DFT results

| formula | case | method | remark | joint adsorption energy of both molecules prior to reaction, with negative values for bound states [eV] |
|---|---|---|---|---|
| hydroxylated α-cristobalite SiO2(101) with 4.9 single silanols per nm² | etch step (*NH)2(*O)SiF + HF(g) + NH3(g) → (*NH)(*O)SiF2···*NH2 + NH3(g) (HF adding across the Si-N back bond, with NH3 as the proton's relay; NH in place of two of the site's O neighbours), 1.63 nm² cell | RPBE//r²SCAN+rVV10 | not checked against measurements; a proton is already shared or passed in the adsorbed state | -0.79 |